According to BLYP+D3(BJ), an ordered Mg0.5Cd0.5Te(110) slab (space group Pmc2_1, No. 26) (film thickness 15.8 Å) has a calculated smallest direct gap of 1.848 eV.
According to HSE06+D3(BJ), HfZrTi2Se8 (space group C2/m) has a calculated smallest direct gap of 0.412 eV.
At the r2SCAN meta-GGA level, a MgCa2S3(100) slab (space group Immm, No. 71) (film thickness 11.6 Å) shows a calculated smallest direct gap of 2.329 eV.
According to sX-LDA, an ordered In0.5Ga0.5P0.5Sb0.5(100) slab (space group Pmm2, No. 25) (film thickness 14.7 Å) has a calculated smallest direct gap of 0.561 eV.